Computed values

r²SCAN predicts that SrRuF₅ (C2/c) has a ρ_calc of 4.04 g/cm^3. r²SCAN predicts that AuAsP2O8 (C2/m) has a ρ_calc of 4.67 g/cm^3. r²SCAN predicts that Y₂Pt₄AlSn₃ (P4̄m2) has a ρ_calc of 10.7 g/cm^3. r2SCAN+rVV10 gives BiSn₃Te₄ (R3̄m) (remark: elastically unstable) a ρ_calc of 7.01 g/cm^3. r²SCAN predicts that Sr2ZnSnO5 (Cmc21) has a ρ_calc of 5.91 g/cm^3. r²SCAN predicts that MgNbVO₆ (P4₂nm) has a ρ_calc of 4.58 g/cm^3. r2SCAN+rVV10 predicts that CeHBr₂ (R3m) has a ρ_calc of 5.07 g/cm^3. r²SCAN predicts that Ba₂NbVS₆ (C2/m) has a ρ_calc of 4.39 g/cm^3. r²SCAN predicts that Ba₅Y₂Al₂ZrO₁₃ (P6₃/mmc) has a ρ_calc of 5.22 g/cm^3. r²SCAN predicts that La₃Ni₂Si₇ (Cmmm) has a ρ_calc of 5.43 g/cm^3. r2SCAN+rVV10 gives SrRuSb₂ (P4/nmm) a ρ_calc of 6.85 g/cm^3. r²SCAN predicts that Ba4Al3Ge5 (P-6m2) has a ρ_calc of 4.85 g/cm^3. r²SCAN gives NiPd₃Zn₄ (I4/mmm) (remark: elastically unstable) a ρ_calc of 9.92 g/cm^3. r²SCAN gives SrRhSi₂ (Cmcm) a ρ_calc of 5.13 g/cm^3. r2SCAN+rVV10 predicts that Sr₂OSe (P4/nmm) (remark: elastically unstable) has a ρ_calc of 4.59 g/cm^3. r²SCAN predicts that BaSrAgSn (F4̄3m) (remark: elastically unstable) has a ρ_calc of 5.52 g/cm^3.